Computed values

LiSbN2 (I4_1/amd) by r2SCAN+rVV10 -> density 6.07 g/cm³, energy above competing phases 168 meV/atom, cohesive energy 3.60 eV/atom
Ba2Cu2Te (R-3m) by DFT-r2SCAN -> energy of formation -0.74 eV/atom
Pd6AuAl (P4/mmm), (112) surface by DFT-r2SCAN (remark: on (112), nearest to Al and Pd) -> barrier to splitting adsorbed H2O in r2SCAN 0.50 eV, barrier to splitting gaseous H2O in r2SCAN 0.03 eV, energy of H2O's fragments side by side in r2SCAN -0.94 eV, transition-state energy for splitting H2O in r2SCAN 0.03 eV
Nb4Mn3Fe (Im-3m), (111) face by DFT-r2SCAN -> surface energy 2.54 J/m2
Ni2V2O7 (P21/c), (100) surface by r2SCAN+U -> surface energy 0.85 J/m2
Ag3TaF8 (P1) by r2SCAN+rVV10 -> volume 12.9 Å³/atom
PbS (P4/mnc) by DFT-HSE06 -> theoretical band gap 1.16 eV; vs expt.: PbS (NaCl type, Fm-3m): band gap = 0.42 eV (300 K, direct)
La3Bi2Ga3O12 (Ia-3d) by DFT-r2SCAN -> energy of formation -2.51 eV/atom